1. TlAgCdTe₃ (Cm): HSE calculated electronic band gap 0.27 eV
2. ZnSiBi2 (P-4m2): r2SCAN+rVV10 theoretical density 7.05 g/cm^3, signed distance to the hull of all other phases (positive above) 251 meV atom⁻¹, cohesive energy of the solid 2.65 eV/atom, electronic density of states at the Fermi level N(E_F) 0.10 per eV per atom
3. CaBe2As2 (P-3m1): DD-r2SCANH with spin-orbit coupling E_g^dir − E_g (DD-r2SCANH) 0.81 eV
4. Sr2YAg5Se6 (C2/m): r²SCAN volume 24.7 Å³ per atom
5. Ti2V2C3 (C2/m), (001) surface: r²SCAN WF 3.65 eV
6. Sc3CO2 (Immm), (001) surface: r²SCAN WF 2.65 eV
7. LiSn₂Te₃ (011̄2) (P3̄m1): r2SCAN+rVV10 WF 4.74 eV
8. BaSc2(SO3)4 (P-1): r2SCANh, of the electrons alone, at long wavelengths refractive index anisotropy (Δn) 0.103, optical index n 1.726